Compound & Case & Method & Remark & Result \\
\hline
gaseous GeMe3(StBu)⁺ & doublet, cation of: (tert-butanethiolato)trimethylgermane & ωB97X-D3(BJ) & - & ZPE correction 6.404 eV \\
gaseous Te(NMe2)(OH)⁺ & doublet, cation of: (dimethylamido)(hydroxo)tellurium & ωB97X-D3(BJ) & - & ZPE correction 2.614 eV \\
gaseous SiMe2(NC4H8)⁺ & singlet, cation of: dimethyl(pyrrolidino)silicon & ωB97X-D3(BJ) & - & ZPE correction 5.332 eV \\
gaseous Y(OH)2 & name: dihydroxoyttrium & ωB97X-D3(BJ) & - & ZPE correction 0.673 eV; lowest harmonic frequency 117 cm-1; maximum harmonic wavenumber ν̃_max 4004 cm-1 \\
gaseous Ru(Me-amd)2(CO)2⁻ & doublet, anion of: dicarbonylbis(N,N'-dimethylacetamidinato)ruthenium & ωB97X-D3(BJ) & - & ZPE correction 7.570 eV \\
gaseous SiMe2(vinyl) & name: dimethyl(vinyl)silicon & ωB97X-D3(BJ) & - & ZPE correction 3.169 eV \\
gaseous NbH2 & name: niobium dihydride & ωB97X-D3(BJ) & - & ZPE correction 0.251 eV \\
gaseous MgCl(OMe)⁻ & doublet, anion of: chloro(methoxo)magnesium & ωB97X-D3(BJ) & - & ZPE correction 1.128 eV; lowest harmonic frequency 70 cm-1; maximum harmonic wavenumber ν̃_max 2953 cm-1 \\
gaseous Cu(acac)(N2)⁻ & doublet, anion of: (acetylacetonato)(dinitrogen)copper & ωB97X-D3(BJ) & the ion is at best metastable & ZPE correction 3.206 eV \\
gaseous ZrH2Cl2⁻ & doublet, anion of: dichlorodihydridozirconium & ωB97X-D3(BJ) & - & ZPE correction 0.327 eV; lowest harmonic frequency 68 cm-1; maximum harmonic wavenumber ν̃_max 1544 cm-1 \\
gaseous Ge(allyl)2⁻ & doublet, rearranged, anion of: bis(allyl)germanium & ωB97X-D3(BJ) & - & ZPE correction 3.780 eV \\
gaseous VCl4⁺ & singlet, cation of: vanadium tetrachloride & ωB97X-D3(BJ) & - & ZPE correction 0.189 eV; lowest harmonic frequency 148 cm-1; maximum harmonic wavenumber ν̃_max 593 cm-1 \\